{"formula": "Mg4La5Y3", "sg": "I4/mmm, tetragonal", "xc": "PET-OMat-S (machine-learned potential)", "polycrystalline shear modulus in the Voigt-Reuss-Hill approximation [GPa]": 17.94, "E_VRH [GPa]": 44.95, "highest Γ-point phonon frequency of the simulation cell [cm-1]": 203.5, "alloy formation enthalpy from the P4/mmm parent compounds MgLa2 and MgY2 [meV per atom]": 2.290, "VRH Poisson's ratio": 0.253, "polycrystalline longitudinal sound velocity [km/s]": 3.423}
{"formula": "ordered Pd3Te1.5Se0.5", "sg": "R3, rhombohedral", "xc": "PET-OMat-S (machine-learned potential)", "polycrystalline shear modulus in the Voigt-Reuss-Hill approximation [GPa]": 26.24, "E_VRH [GPa]": 71.14, "highest Γ-point phonon frequency of the simulation cell [cm-1]": 192.9, "alloy formation enthalpy from the R32 parent compounds Pd3Te2 and Pd3Se2 [meV per atom]": 0.756, "VRH Poisson's ratio": 0.356, "polycrystalline longitudinal sound velocity [km/s]": 3.695}
{"formula": "Zr4NbV3W4", "sg": "P2/m, monoclinic", "xc": "PET-OMAD-S (machine-learned potential)", "polycrystalline shear modulus in the Voigt-Reuss-Hill approximation [GPa]": 41.00, "E_VRH [GPa]": 113.4, "highest Γ-point phonon frequency of the simulation cell [cm-1]": 315.9, "alloy formation enthalpy from the Imma parent compounds ZrNbW and ZrVW [meV per atom]": 2.933, "VRH Poisson's ratio": 0.383, "polycrystalline longitudinal sound velocity [km/s]": 4.507}
{"formula": "HfRhCuSn", "sg": "F-43m, cubic", "xc": "HSE06 hybrid DFT", "polycrystalline shear modulus in the Voigt-Reuss-Hill approximation [GPa]": 34.57, "E_VRH [GPa]": 96.99, "elastic stiffness constant C11 [GPa]": 177.5, "elastic stiffness constant C12 [GPa]": 160.5, "elastic stiffness constant C44 [GPa]": 79.14, "VRH Poisson's ratio": 0.403}
{"formula": "Rb2CuF5", "sg": "P4/mmm", "xc": "SevenNet-l3i5 (machine-learned potential)", "remark": "not the ground state", "polycrystalline shear modulus in the Voigt-Reuss-Hill approximation [GPa]": 11.21, "E_VRH [GPa]": 28.56, "elastic stiffness constant C11 [GPa]": 34.93, "elastic stiffness constant C12 [GPa]": 4.64, "elastic stiffness constant C13 [GPa]": 16.29, "elastic stiffness constant C33 [GPa]": 59.12}
{"formula": "Ti4CuZn", "sg": "P4/mmm", "xc": "MACE-MPA-0 (machine-learned potential)", "polycrystalline shear modulus in the Voigt-Reuss-Hill approximation [GPa]": 46.92, "E_VRH [GPa]": 125.0, "elastic stiffness constant C11 [GPa]": 191.0, "elastic stiffness constant C12 [GPa]": 71.06, "elastic stiffness constant C13 [GPa]": 112.4, "elastic stiffness constant C33 [GPa]": 142.8}
{"formula": "In3Ga3As4P2", "sg": "P3m1, trigonal", "xc": "PET-MAD-S 1.6 (machine-learned potential)", "polycrystalline shear modulus in the Voigt-Reuss-Hill approximation [GPa]": 33.41, "E_VRH [GPa]": 84.92, "elastic stiffness constant C11 [GPa]": 109.7, "elastic stiffness constant C12 [GPa]": 39.09, "elastic stiffness constant C13 [GPa]": 32.32, "elastic stiffness constant C33 [GPa]": 129.7}
{"formula": "V6AlGe", "sg": "Amm2, orthorhombic", "xc": "PET-OMat-S (machine-learned potential)", "polycrystalline shear modulus in the Voigt-Reuss-Hill approximation [GPa]": 60.43, "E_VRH [GPa]": 161.4, "VRH Poisson's ratio": 0.335, "polycrystalline longitudinal sound velocity [km/s]": 6.311, "isotropic aggregate VS [km/s]": 3.143, "Debye temperature from elastic constants [K]": 438.2}
{"formula": "Ga3B2P5", "sg": "Imm2, orthorhombic", "xc": "GGA-PBEsol", "polycrystalline shear modulus in the Voigt-Reuss-Hill approximation [GPa]": 75.78, "E_VRH [GPa]": 183.9, "highest Γ-point phonon frequency of the simulation cell [cm-1]": 691.5, "VRH Poisson's ratio": 0.213, "Vickers hardness predicted by an empirical model [GPa]": 11.44, "polycrystalline longitudinal sound velocity [km/s]": 7.267}
{"formula": "TiMoIr3Co3", "sg": "P-4m2", "xc": "SevenNet-0 (machine-learned potential)", "polycrystalline shear modulus in the Voigt-Reuss-Hill approximation [GPa]": 52.46, "E_VRH [GPa]": 146.2, "elastic stiffness constant C11 [GPa]": 261.3, "elastic stiffness constant C12 [GPa]": 206.3, "elastic stiffness constant C13 [GPa]": 215.1, "elastic stiffness constant C33 [GPa]": 271.1}
{"formula": "Cd2HgZnTe3S", "sg": "Pmm2", "xc": "SevenNet-l3i5 (machine-learned potential)", "polycrystalline shear modulus in the Voigt-Reuss-Hill approximation [GPa]": 13.90, "E_VRH [GPa]": 37.07, "highest Γ-point phonon frequency of the simulation cell [cm-1]": 232.7, "VRH Poisson's ratio": 0.334, "polycrystalline longitudinal sound velocity [km/s]": 3.076, "isotropic aggregate VS [km/s]": 1.536}
{"formula": "ScZrCdZn", "sg": "P4mm, tetragonal", "xc": "MACE-MPA-0 (machine-learned potential)", "polycrystalline shear modulus in the Voigt-Reuss-Hill approximation [GPa]": 30.81, "E_VRH [GPa]": 81.01, "elastic stiffness constant C11 [GPa]": 93.01, "elastic stiffness constant C12 [GPa]": 56.03, "elastic stiffness constant C13 [GPa]": 69.03, "elastic stiffness constant C33 [GPa]": 81.07}
{"formula": "ordered Mg0.5Cd0.5Al2O4", "sg": "F-43m, cubic", "xc": "vdW-DF2", "polycrystalline shear modulus in the Voigt-Reuss-Hill approximation [GPa]": 73.44, "E_VRH [GPa]": 189.7, "highest Γ-point phonon frequency of the simulation cell [cm-1]": 771.7, "VRH Poisson's ratio": 0.292, "polycrystalline longitudinal sound velocity [km/s]": 7.866, "isotropic aggregate VS [km/s]": 4.266}
{"formula": "V2Pd5Pt", "sg": "I4/mmm, tetragonal", "xc": "SevenNet-0 (machine-learned potential)", "polycrystalline shear modulus in the Voigt-Reuss-Hill approximation [GPa]": 58.53, "E_VRH [GPa]": 157.2, "highest Γ-point phonon frequency of the simulation cell [cm-1]": 219.6, "alloy formation enthalpy from the Pm-3m parent compounds VPt3 and VPd3 [meV per atom]": -9.524, "VRH Poisson's ratio": 0.343, "polycrystalline longitudinal sound velocity [km/s]": 4.604}
{"formula": "magnesium hafnate", "sg": "R3c, rhombohedral", "xc": "r2SCAN meta-GGA", "polycrystalline shear modulus in the Voigt-Reuss-Hill approximation [GPa]": 101.6, "E_VRH [GPa]": 256.2, "elastic stiffness constant C11 [GPa]": 325.6, "elastic stiffness constant C12 [GPa]": 129.3, "elastic stiffness constant C13 [GPa]": 105.5}
{"formula": "ordered GeS0.25Se0.25Te0.5", "sg": "R-3m, rhombohedral", "xc": "GGA-PBEsol", "polycrystalline shear modulus in the Voigt-Reuss-Hill approximation [GPa]": 46.16, "E_VRH [GPa]": 110.8, "elastic stiffness constant C11 [GPa]": 120.2, "elastic stiffness constant C12 [GPa]": 26.23, "elastic stiffness constant C13 [GPa]": 41.00, "elastic stiffness constant C33 [GPa]": 98.34}
{"formula": "Cs2SnCl4Br2", "sg": "C2/m, monoclinic", "xc": "vdW-DF2", "polycrystalline shear modulus in the Voigt-Reuss-Hill approximation [GPa]": 6.12, "E_VRH [GPa]": 16.23, "VRH Poisson's ratio": 0.325, "polycrystalline longitudinal sound velocity [km/s]": 2.538, "isotropic aggregate VS [km/s]": 1.292}
{"formula": "W2CrMo3", "sg": "Amm2, orthorhombic", "xc": "PET-OMat-S (machine-learned potential)", "polycrystalline shear modulus in the Voigt-Reuss-Hill approximation [GPa]": 118.3, "E_VRH [GPa]": 307.8, "highest Γ-point phonon frequency of the simulation cell [cm-1]": 272.0, "alloy formation enthalpy from the I4/mmm parent compounds WCr2 and WMo2 [meV per atom]": 34.33, "VRH Poisson's ratio": 0.301, "polycrystalline longitudinal sound velocity [km/s]": 5.690}
{"formula": "CaCdAl8O14", "sg": "C2, monoclinic", "xc": "HSE06 hybrid DFT", "polycrystalline shear modulus in the Voigt-Reuss-Hill approximation [GPa]": 50.26, "E_VRH [GPa]": 133.7, "highest Γ-point phonon frequency of the simulation cell [cm-1]": 933.9, "alloy formation enthalpy from the C2/c parent compounds CaAl4O7 and CdAl4O7 [meV per atom]": 1.997, "VRH Poisson's ratio": 0.330, "polycrystalline longitudinal sound velocity [km/s]": 7.708}
{"formula": "lithium metathiogermanate", "sg": "Cc, monoclinic", "xc": "GGA-PBEsol", "polycrystalline shear modulus in the Voigt-Reuss-Hill approximation [GPa]": 14.92, "E_VRH [GPa]": 39.25, "VRH Poisson's ratio": 0.316, "polycrystalline longitudinal sound velocity [km/s]": 4.677, "isotropic aggregate VS [km/s]": 2.427}
{"formula": "HgZn4S5", "sg": "I-4", "xc": "SevenNet-0 (machine-learned potential)", "polycrystalline shear modulus in the Voigt-Reuss-Hill approximation [GPa]": 25.81, "E_VRH [GPa]": 68.34, "elastic stiffness constant C11 [GPa]": 92.75, "elastic stiffness constant C12 [GPa]": 46.92, "elastic stiffness constant C13 [GPa]": 54.13, "elastic stiffness constant C33 [GPa]": 86.05}
{"formula": "ordered Ga0.4Sc0.6N", "sg": "R3m, rhombohedral", "xc": "MACE-MPA-0 (machine-learned potential)", "polycrystalline shear modulus in the Voigt-Reuss-Hill approximation [GPa]": 37.22, "E_VRH [GPa]": 101.1, "elastic stiffness constant C11 [GPa]": 192.9, "elastic stiffness constant C12 [GPa]": 90.06, "elastic stiffness constant C13 [GPa]": 76.07, "elastic stiffness constant C33 [GPa]": 199.2}
{"formula": "TlAsF4", "sg": "C2", "xc": "GGA-PBEsol", "polycrystalline shear modulus in the Voigt-Reuss-Hill approximation [GPa]": 5.02, "E_VRH [GPa]": 13.40, "VRH Poisson's ratio": 0.334, "polycrystalline longitudinal sound velocity [km/s]": 1.965, "isotropic aggregate VS [km/s]": 0.982}
{"formula": "Cs3H2F", "sg": "P-3m1, trigonal", "xc": "PET-MAD-S 1.6 (machine-learned potential)", "polycrystalline shear modulus in the Voigt-Reuss-Hill approximation [GPa]": 8.42, "E_VRH [GPa]": 20.72, "elastic stiffness constant C11 [GPa]": 23.31, "elastic stiffness constant C12 [GPa]": 6.01, "elastic stiffness constant C13 [GPa]": 9.27, "elastic stiffness constant C33 [GPa]": 19.56}
{"formula": "Pt3Sn4", "sg": "C2/m, monoclinic", "xc": "MACE-MPA-0 (machine-learned potential)", "polycrystalline shear modulus in the Voigt-Reuss-Hill approximation [GPa]": 27.90, "E_VRH [GPa]": 75.97, "highest Γ-point phonon frequency of the simulation cell [cm-1]": 180.2, "VRH Poisson's ratio": 0.362, "polycrystalline longitudinal sound velocity [km/s]": 3.307, "isotropic aggregate VS [km/s]": 1.539}
{"formula": "AuPd2", "sg": "Immm, orthorhombic", "xc": "PET-OMAD-S (machine-learned potential)", "polycrystalline shear modulus in the Voigt-Reuss-Hill approximation [GPa]": 44.01, "E_VRH [GPa]": 122.0, "VRH Poisson's ratio": 0.386, "polycrystalline longitudinal sound velocity [km/s]": 4.003, "isotropic aggregate VS [km/s]": 1.723, "Debye temperature from elastic constants [K]": 233.5}
{"formula": "AlInSbBi", "sg": "Pmm2, orthorhombic", "xc": "GGA-PBEsol", "polycrystalline shear modulus in the Voigt-Reuss-Hill approximation [GPa]": 20.35, "E_VRH [GPa]": 52.76, "VRH Poisson's ratio": 0.297, "polycrystalline longitudinal sound velocity [km/s]": 3.454, "isotropic aggregate VS [km/s]": 1.858, "Debye temperature from elastic constants [K]": 192.0}
{"formula": "ordered Mo0.5W0.5Au5", "sg": "C2/m, monoclinic", "xc": "EAM (force field)", "polycrystalline shear modulus in the Voigt-Reuss-Hill approximation [GPa]": 27.22, "E_VRH [GPa]": 77.22, "highest Γ-point phonon frequency of the simulation cell [cm-1]": 144.3, "alloy formation enthalpy from the Cmmm parent compounds WAu5 and MoAu5 [meV per atom]": -1.481, "VRH Poisson's ratio": 0.419, "polycrystalline longitudinal sound velocity [km/s]": 3.281}
{"formula": "NaAgGa2S4", "sg": "I-4", "xc": "GGA-PBEsol", "polycrystalline shear modulus in the Voigt-Reuss-Hill approximation [GPa]": 15.92, "E_VRH [GPa]": 43.56, "elastic stiffness constant C11 [GPa]": 80.80, "elastic stiffness constant C12 [GPa]": 48.61, "elastic stiffness constant C13 [GPa]": 49.04}
{"formula": "ZrGaAl", "sg": "Pmma, orthorhombic", "xc": "PET-MAD-S 1.6 (machine-learned potential)", "remark": "doubtful: it relaxed to a cell whose proportions differ from the given one's by over 8%", "polycrystalline shear modulus in the Voigt-Reuss-Hill approximation [GPa]": 56.11, "E_VRH [GPa]": 143.2, "VRH Poisson's ratio": 0.276, "polycrystalline longitudinal sound velocity [km/s]": 5.561, "isotropic aggregate VS [km/s]": 3.095, "Debye temperature from elastic constants [K]": 393.3}
{"formula": "V2IrC", "sg": "R-3m, rhombohedral", "xc": "PET-OMat-S (machine-learned potential)", "polycrystalline shear modulus in the Voigt-Reuss-Hill approximation [GPa]": 144.2, "E_VRH [GPa]": 365.5, "elastic stiffness constant C11 [GPa]": 467.9, "elastic stiffness constant C12 [GPa]": 120.8, "elastic stiffness constant C13 [GPa]": 166.1, "elastic stiffness constant C33 [GPa]": 521.4}
{"formula": "SnNb2GaSb2", "sg": "P-4m2", "xc": "PET-OMat-S (machine-learned potential)", "polycrystalline shear modulus in the Voigt-Reuss-Hill approximation [GPa]": 61.48, "E_VRH [GPa]": 155.1, "elastic stiffness constant C11 [GPa]": 151.8, "elastic stiffness constant C12 [GPa]": 100.1, "elastic stiffness constant C13 [GPa]": 66.68, "elastic stiffness constant C33 [GPa]": 207.6}